## PuTl₃K₂O₆ (space group C2/m, #12)
DFT-HSE06 results
calculated least direct gap: 2.13 eV

## C₅H₅AuClNO (space group P1̄, #2)
r2SCAN+rVV10 results
calculated least direct gap: 2.19 eV
calculated band gap with spin-orbit coupling: 2.10 eV